Calculated properties

1. CrMnSe4, neutral vacant selenium site (next to 2 Cr and 1 Mn) in a sheet, 36-atom cell: r2SCAN thickness t measured between outermost atomic centres 3.040 Å, average nearest-neighbor outward relaxation at the defect site 0.222 Å, greatest distance moved by any host atom 0.223 Å
2. MgHfFe4 [F-43m], neutral vacant hafnium site, 24-atom cell: PBEsol density of states within about 0.4 eV of the Fermi energy 0.971 states/eV per atom, degree of spin polarisation around E_F -5.91 %, total spin moment per cell 24.12 μB, largest local magnetic moment (spin contribution) 1.661 μB
3. Y4PdNi [C2/c], (001) face, 7.7 Å film: HSE06 density of states within about 0.2 eV of the Fermi energy 0.865 states/eV per atom
4. In2GaAs3 [I-4m2], substitutional cadmium on the indium site, 10% Cd: LDA calculated electronic gap between occupied and empty levels 0.000 eV
5. Ga2AlB2As5 [R3m], neutral As vacancy (next to 4 B), 30-atom cell, from the pure elements: LDA (remark: doubtful: it includes the strain energy of another functional's geometry) ΔE_f 4.07 eV
6. Y5HfN6 [C2/m], (010) surface, 10.1 Å film: HSE12s calculated energy gap 0.00 eV
7. K2MoO2S2 [C2/c], (001) surface, 4.1 Å film: WC calculated minimum direct band gap 2.605 eV
8. TiRu4Ge3 [I4/mmm], (100) face, 10.6 Å film: r2SCAN+SOC (remark: doubtful: it includes the strain energy of another functional's geometry) E_surf 1.62 J/m2
9. BiSb3S8 [Cm]: LDA (remark: doubtful: it includes the strain energy of another functional's geometry) mixing energy relative to BiS2 and SbS2 in the C2/m structure 2.669 meV atom⁻¹
10. PdCuSn [I4/mmm], (001) face, 6.8 Å film: HSE06 (remark: doubtful) work function φ 4.59 eV
11. SnGe4S2Te3 [Cm]: r2SCAN lattice parameter a 7.748 Å, unit cell dimension b 4.096 Å, c-axis lattice parameter 16.61 Å
12. cubic perovskite potassium iron trifluoride, substitutional oxygen on the fluorine site, 8.33% O: PBEsol (remark: doubtful: the result may have an error that comes from the set-up or the analysis) largest local magnetic moment (spin contribution) 3.612 μB
13. Mg4LaY [F-43m], substitutional hafnium on the yttrium site, 1 in 8: optB88-vdW density of states within about 0.4 eV of the Fermi energy 1.035 states/eV per atom
14. Ba6Au3Cu9Zn2As10 [P1], middle pair: PET-MAD-S 1.6 (machine-learned potential) pair interaction energy E_int (negative values indicate attraction) 0.654 eV
15. K4Ag2Au2Se3S [Imm2]: r2SCAN formation energy -0.79 eV/atom
16. PbBAsO5 [P3_1], neutral vacant oxygen site (site 2 of 5), 24-atom cell, from the pure elements: HSE06 (remark: doubtful: it includes the strain energy of another functional's geometry) ΔE_f 2.53 eV
17. TaNb6Co6 [R-3m], (10-11) face, 4.2 Å film: PBEsol mean nearest-neighbour (NN) spacing 2.449 Å, geometric slab thickness excluding atomic radii 3.381 Å, shortest nearest-neighbor distance 2.363 Å
18. Nb5Co [Cmmm], (100) surface, 9.1 Å film: PBEsol density of states within about 0.2 eV of the Fermi energy 1.205 states/eV per atom
19. MgY2In9 [P4/mmm], neutral vacant yttrium site, 24-atom cell, from the pure elements: r2SCAN ΔE_f 2.27 eV
20. Y8P3Se4S [R-3m], substitutional scandium on the yttrium site (next to 2 P, 1 S and 3 Se), 1 in 16: HSE06 substitutional energy 0.56 eV
21. InAl7N8 [Pm], Si substituting for N (site 5 of 8), 1 in 16: PBEsol substitutional energy 8.05 eV
22. Hf3Se2 [I4/mmm]: r2SCAN+D3(BJ) density of states within about 0.2 eV of the Fermi energy 0.292 states/eV per atom
23. cobalt diselenide [Fd-3m], (001) face, 9.6 Å film: r2SCAN density of states within about 0.2 eV of the Fermi energy 0.740 states/eV per atom
24. Ba2SrMg [P4/mmm], (110) surface, 12.2 Å film: MS0 work function φ 2.47 eV